Calculated properties

* hexagonal Sb2Te (space group P-3m1), Be substituting for Sb (site 1 of 3), 1 in 24: rVV10 substitution energy E_sub 1.36 eV
* GeMgY (space group I4/mmm): LDA N(E) within ~0.4 eV of EF 0.358 states/eV per atom
* As4GaIn3 (space group P3m1), (11-20) face, slab thickness = 6.3 Å: PBEsol electron affinity (EA) 4.34 eV
* SSeSi (space group C2/m), Bi replacing Si, 1 out of 12: LDA net magnetic moment of the simulation cell (spin only) 0.938 μ_B, largest atomic spin magnetic moment 0.269 μ_B